Simulation summary

We ran rev-vdW-DF2 on single-atom N adsorbate on the Ir(111) facet and found that its shortest N–Ir bond length between adsorbate and surface is 1.95 Å. When NO adsorbed on Al/Ir-terminated IrAl(110) is calculated with rev-vdW-DF2, the shortest N–Ir bond length between adsorbate and surface is 1.78 Å and the N-O bond length of the adsorbed species is 1.16 Å.